First-principles data

Cs₂VOF₅ (No. 107) / r2SCAN + SOC / valence-band spin splitting: 0.00 meV / conduction band spin-splitting energy: 0.00 meV
YCrTiO₆ (No. 9) / r2SCAN+U / hole mass 12° off [101̄]: 5.4 m₀ / hole eff. mass (b direction): 7.6 m₀ / hole mass 24° off [101]: 11 m₀
AuPbSb (P63mc) / HSE06 / calculated Eg^SOC: 0.00 eV
Hf₈CN₄ (No. 166) / r²SCAN / interband ε2 at 3 eV: 11 / interband ε2 at 5 eV: 5.4
NiAu₂Zn (No. 99) / r²SCAN / worst-axis resistivity scaling figure of merit ρ0 × λ: 9.76 ×10⁻¹⁶ Ω m²
Mg₂Au₂Al (No. 127) / r²SCAN / interband ε2 at 3 eV: 3.7 / interband ε2 at 5 eV: 2.9
FrEuMnSe3 (Cmcm) / r2SCAN+rVV10 / Drude plasma frequency: 1.29 eV / r.m.s. Fermi speed: 1.87 ×10⁵ m/s / ρ·λ: 61.7 ×10⁻¹⁶ Ω m² / lowest free-carrier plasma energy: 0.31 eV / largest principal plasma frequency: 1.77 eV / figure of merit ρλ along the optimal transport axis: 31.7 ×10⁻¹⁶ Ω m²
KSnO(PO₄) (No. 33) / r²SCAN / average net Bader charge per K atom: 0.89 e / average net Bader charge per Sn atom: 2.66 e / average net Bader charge per P atom: 3.88 e / average net Bader charge per O atom: -1.49 e